First-principles data

| crystal | symmetry | system | theory | remark | result |
|---|---|---|---|---|---|
| ZrNbTe4 (zirconium niobium telluride) | C2/m, no. 12 | neutral zirconium antisite on the niobium site, 36-atom supercell, referenced to the pure elements | SG4 | doubtful: it includes the strain energy of another functional's geometry | energy of formation -1.54 eV |
| Ca2MgPd3As4 (calcium magnesium palladium arsenide) | P-4m2, no. 115 | gold-on-palladium substitution (4-fold site), 1 in every 12 substituted | optB86b-vdW | doubtful: it includes the strain energy of another functional's geometry | substitutional energy 0.45 eV |
| Pd6Ge2Sb | P31m, no. 157 | aluminum-on-antimony substitution, 1 in every 6 substituted | BEEF-vdW | doubtful: it includes the strain energy of another functional's geometry | substitutional energy -1.32 eV |
| CaAgGe2 (calcium silver germanide) | Pnma, no. 62 | hafnium-on-calcium substitution, 1 in every 8 substituted | rev-vdW-DF2 | doubtful: it includes the strain energy of another functional's geometry | substitutional energy 1.56 eV |
| In4PAs2Sb | I-42m | Ti substituting for In, 1 in 16 | r2SCANh | - | calculated energy separation between the highest filled and lowest empty states 0.699 eV; total spin moment m_s of the cell 1 μB; max. atomic spin moment m_s 0.872 μB |
| CrMo3B4 | Cm | - | RPA@r2SCAN | - | E_mix (ref. CrB and MoB, both Cmcm) 16.90 meV/atom |
| YAgS2 | C2/m | (110) surface, 11.5 Å film | PBEsol | - | γ_surf 0.68 J m-2 |
| In3AlPAs3 | Pm | Cd substituting for Al, 1 in 4 | PET-OMat-S (machine-learned potential) | - | substitutional energy 0.91 eV |